Calculated properties

Mo2O3 [R-3c] | r2SCAN | G 169 GPa | elastic modulus (E) 425 GPa
Ca₂V₃O₈ [C2/m, no. 12] | r²SCAN+U | G 58 GPa | elastic modulus (E) 151 GPa
BaFeN2 [Cmce] | r2SCAN | G 25 GPa | elastic modulus (E) 68 GPa
Y₂CSe [P6₃/mmc, no. 194] | r2SCAN | G 73 GPa | elastic modulus (E) 177 GPa
RbBiSiS4 [P21/c] | r2SCAN | G 13 GPa | elastic modulus (E) 31 GPa
Sc₂PS [R-3m, no. 166] | r2SCAN | G 71 GPa | elastic modulus (E) 173 GPa
Rh5B2 [C2/c] | r2SCAN | G 67 GPa | elastic modulus (E) 185 GPa
YIr₂Ga₂ [P4/nmm, no. 129] | r2SCAN | G 34 GPa | elastic modulus (E) 96 GPa
monoclinic Cr₃S₄ | r2SCAN | G 45 GPa | elastic modulus (E) 112 GPa
AgZn2InS4 [I-42m] | r2SCAN | G 23 GPa | elastic modulus (E) 63 GPa
Dy3Pt5Ga6 [Immm] | r2SCAN | G 46 GPa | elastic modulus (E) 124 GPa
NiVTe₂ [Pmna, no. 53] | r2SCAN | G 13 GPa | elastic modulus (E) 33 GPa
HgCdSeS [I212121] | r2SCAN | G 15 GPa | elastic modulus (E) 41 GPa
Y₈C₃N [R-3m, no. 166] | r²SCAN+rVV10 | G 33 GPa | elastic modulus (E) 85 GPa
Cs₂GeTe₃ [C2/m, no. 12] | r²SCAN+rVV10 | G 4 GPa | elastic modulus (E) 11 GPa
Mg₃Ga₂S₆ [R3, no. 146] | r²SCAN+rVV10 | G 20 GPa | elastic modulus (E) 52 GPa
Mg₂Ge₃O₈ [C2/m, no. 12] | r2SCAN | G 68 GPa | elastic modulus (E) 179 GPa
Sc₄CoRu [I422, no. 97] | r2SCAN | G 23 GPa | elastic modulus (E) 63 GPa
Hf₂CuGe₄ [Cmcm, no. 63] | PBEsol | G 82 GPa | elastic modulus (E) 202 GPa
CaY₂Te₃ [P-3m1, no. 164] | r²SCAN+rVV10 | G 25 GPa | elastic modulus (E) 65 GPa
SrAu₂Sb₂ [P2₁/m, no. 11] | r²SCAN+rVV10 | G 19 GPa | elastic modulus (E) 52 GPa
ScZr₄N₄ [C2/m, no. 12] | r2SCAN | G 123 GPa | elastic modulus (E) 308 GPa
Ti5Se4 [I4/m] | r2SCAN | G 41 GPa | elastic modulus (E) 100 GPa
Ag₂CdSnSe₂S₂ [C2, no. 5] | r2SCAN | G 13 GPa | elastic modulus (E) 36 GPa
PtSnSe [P2₁3, no. 198] | r2SCAN | G 61 GPa | elastic modulus (E) 156 GPa
BaMnGaF7 [C2/c] | r²SCAN+U | G 28 GPa | elastic modulus (E) 74 GPa
LiGaSi₂O₆ clinopyroxene [C2/c, no. 15] | r²SCAN+rVV10 | G 72 GPa | elastic modulus (E) 182 GPa
Ba₃Ga₄O₉ [P-1, no. 2] | r2SCAN | G 27 GPa | elastic modulus (E) 72 GPa
BaSr2Y6O12 [P-6] | r2SCAN | G 65 GPa | elastic modulus (E) 166 GPa
Ca₄PBr₅ [C2/m, no. 12] | r2SCAN | G 15 GPa | elastic modulus (E) 36 GPa
CuAlSnS₄ [P4₁22, no. 91] | r²SCAN+rVV10 | G 45 GPa | elastic modulus (E) 115 GPa
CuMn2(PO4)3 [P-1] | r2SCAN | G 45 GPa | elastic modulus (E) 111 GPa